Calculated properties

ZrFeCo4 (F-43m), neutral missing Fe atom, calculated in a cell of 24 atoms by DFT (r2SCAN) → mean outward shift of the defect site's first shell of neighbours -0.007 Å, largest shift of a host atom 0.097 Å